DFT results

Cs2GeClBr5 (I4mm) by RS-DDH (remark: doubtful) → calculated largest energy gap near the Fermi level 3.006 eV